| compound | space group | system | theory | remark | result |
|---|---|---|---|---|---|
| Ir2InGa | P4/mmm | (110) surface, 8.4 Å film | DFT-PBEsol | - | DOS within ~0.2 eV of E_F 0.722 states/eV per atom |
| TiV2Mo | - | (110) film, about 9 Å thick | HISS | - | DOS within ~0.2 eV of E_F 0.930 states/eV per atom |
| Mo₂Ru₄CuAl | R3̄m | - | BEEF-vdW | - | DOS within ~0.2 eV of E_F 0.291 states/eV per atom |
| Zr₂AsN | - | (110) slab, approx. thickness: 8 Å, orientation: {100} (parent cubic basis), substitution: C for outermost As | DFT-r2SCAN | doubtful | DOS within ~0.2 eV of E_F 0.323 states/eV per atom |
| Fe₃Co₄ | - | (001) slab, approx. thickness: 10 Å, orientation: {100} (parent cubic basis), substitution: Mn for outermost Co | WC | - | DOS within ~0.2 eV of E_F 0.495 states/eV per atom; spin polarization near E_F -27.17 %; maximum site-projected spin moment 3.885 Bohr magnetons |
| TiRh | - | (001) slab, around 8 angstroms thick, outermost rhodium swapped out for iridium | DFT (LDA) | - | DOS within ~0.2 eV of E_F 0.805 states/eV per atom |
| (010) AuAg₃ surface | C2/m | 5.7 Å slab | DFT-r2SCAN | - | DOS within ~0.2 eV of E_F 0.316 states/eV per atom |
| AuAgSb | F-43m | (110) surface, 9.1 Å film | r2SCAN+SOC | doubtful | DOS within ~0.2 eV of E_F 0.367 states/eV per atom |
| Zr2TiSnTe8 | P2/m | sheet, 1 layer | DFT-r2SCAN | - | DOS within ~0.2 eV of E_F 0.247 states/eV per atom |
| (100) Ru₂Ir₃Co₂ surface | C2/m | 4.3 Å slab | r2SCAN+rVV10 | - | DOS within ~0.2 eV of E_F 1.138 states/eV per atom; spin polarization near E_F -5.13 %; maximum site-projected spin moment 2.133 Bohr magnetons |
| (001) ZrNiSi surface | I4/mmm | 12.9 Å slab | DFT-PBEsol | - | DOS within ~0.2 eV of E_F 0.663 states/eV per atom |
| hexagonal Ni₃In | - | - | DFT-PBEsol | - | DOS within ~0.2 eV of E_F 1.108 states/eV per atom; spin polarization near E_F -39.37 %; maximum site-projected spin moment 0.180 Bohr magnetons |
| Ga3Bi | P63/mmc | (0001) surface, 6.9 Å film | r2SCAN-L | doubtful | DOS within ~0.2 eV of E_F 0.496 states/eV per atom |
| (110) YAlC surface | Cmcm | 9.7 Å slab | DFT-r2SCAN | - | DOS within ~0.2 eV of E_F 0.491 states/eV per atom |
| (100) BaInGa₂Ge surface | C2 | 9.7 Å slab | DFT-r2SCAN | doubtful | DOS within ~0.2 eV of E_F 0.321 states/eV per atom |
| (110) Fe₆CoPt₂Ni surface | P4mm | 7.7 Å slab | DFT-r2SCAN | - | DOS within ~0.2 eV of E_F 0.623 states/eV per atom; spin polarization near E_F -56.53 %; maximum site-projected spin moment 3.420 Bohr magnetons |
| Ru5Rh | R32 | (10-10) surface, 4.0 Å film | DFT-PBEsol | - | DOS within ~0.2 eV of E_F 1.606 states/eV per atom |
| In₄GeS₃ | I4/mmm | - | DFT-HSE06 | - | DOS within ~0.2 eV of E_F 0.229 states/eV per atom |
| (112̄0) FePtPdNi surface | R3m | 8.0 Å slab | DFT-HSE06 | - | DOS within ~0.2 eV of E_F 0.312 states/eV per atom; spin polarization near E_F -38.60 %; maximum site-projected spin moment 3.455 Bohr magnetons |
| Ba2ScO4 | I4/mmm | (100) surface, 4.1 Å film | HSE03 | - | DOS within ~0.2 eV of E_F 0.716 states/eV per atom |
| (101̄1) Sc₂C surface | R3̄m | 14.1 Å slab | BEEF-vdW | - | DOS within ~0.2 eV of E_F 0.889 states/eV per atom |
| PtV₂S₆ | C2/m | 2D sheet, 1 ML | DFT (LDA) | - | DOS within ~0.2 eV of E_F 0.202 states/eV per atom |
| (100) YbRu₂Ge₂ surface | I4/mmm | 4.2 Å slab | DFT-PBEsol | doubtful: the average over energy may be far from the value at the Fermi level itself, and can even change the other way | DOS within ~0.2 eV of E_F 2.164 states/eV per atom |
| ZnAl3 | P4/mmm | (110) surface, 10.0 Å film | WC | doubtful | DOS within ~0.2 eV of E_F 0.342 states/eV per atom |